When the complexation equilibrium [Sn(H2O)5]²⁺ + C2O4²⁻ ⇌ [Sn(C2O4)(H2O)2] + 3 H2O in water (ligand, in any protonation state: oxalate) is calculated with DLPNO-CCSD(T)/CBS//B3LYP-D4 plus ωB97M-V/SMD solvation with no outer waters (remark: the same calculation in ωB97M-V/SMD missed its lab check; the method's mean absolute error on like measurements is 9.5 log units), the log₁₀ K_bind (25 °C) is 24.8.
When the bimolecular oxidative-addition reaction between Co(CO)2(NO)(g) and HI(g) producing CoHI(CO)2(NO)(g) is calculated with r2SCAN-D4//ωB97X-D3(BJ) (remark: the same calculation in ωB97M-V missed its lab check on transition metals' reaction enthalpies; spin-contaminated; the path may end in a higher isomer of the product), the heat of reaction ΔH at 298 K is -89.3 kJ/mol.
We ran ωB97M-V//ωB97X-D3(BJ) on the gas-phase dissociative ionization e⁻ + AsH2(vinyl) → AsH2⁺ + C2H3 + 2 e⁻ (remark: not checked against measurements) and found that its reaction threshold energy from thermochemistry at 0 K is 12.33 eV.
We ran PBE0-D3(BJ) on gaseous Ag(OMe) and found that its interatomic distance between the central silver atom and the oxygen atom of the ligand is 2.019 Å, its IAO partial charge of the central Ag atom is 0.59 e and its q(Ag) of the central atom from Bader analysis is 0.56 e.